DFT results

[DFT-r2SCAN] InGaZnO4 in the amorphous state, O atom (bonded to 3 In; 3.06 Å from the defect) at interstitial H (charge -1; as H on metal; nearest metals Zn at 1.6 Å, In at 2.1 Å, Zn at 2.8 Å, In at 3.0 Å and Ga at 3.3 Å) (remark: such values missed their lab check; a learned potential made the glass; usually not the lowest form at this charge): C_Q (e²qQ/h) of ¹⁷O = 4.75 MHz, asymmetry parameter of the nuclear quadrupole interaction = 0.67